Simulation summary

Task: estimate the DFT (PBEsol) result for Cu2Ni3Co (0001) (P-3m1, #164) (6.1 Å thick film) (remark: doubtful).
Answer: magnetic moment 0.56 μB per atom

Task: estimate the DFT (PBEsol) result for CuNa2F4 (010) (P2_1/c, #14) (9.2 Å thick film).
Answer: magnetic moment 0.14 μB per atom

Q: What does DFT (r2SCAN) give for Ni3PdCo (R3m, #160)?
A: The magnetic moment is 0.87 μB per atom.

Task: estimate the hybrid DFT (HSE06) result for Ru6MnV5 (Cmmm, #65) (remark: not the ground state).
Answer: magnetic moment 0.65 μB per atom